Formula	Symmetry	Functional	Effective mass of electrons [m_e]
trigonal TlCdRhCl₆	P312, No. 149	DFT (LDA)	1.11